DFT results

- amorphous (Al2O3)0.235(HfO2)0.407(SiO2)0.358: r2SCAN+rVV10 (remark: a learned potential made the glass) gravimetric density 5.143 g cm⁻³, elastic modulus 119 GPa, mean coordination of the cations 4.94, bond length (mean) 1.889 Å, energy of formation ΔEf -3.29 eV per atom
- amorphous Si37B35N28 at 2.415 g/cm³: r2SCAN+rVV10 (remark: a learned potential made the glass) elastic modulus 156 GPa, mean coordination number (MCN) 3.69, bond length (mean) 1.857 Å, energy of formation ΔEf -0.320 eV per atom, hydrostatic pressure P 0.44 GPa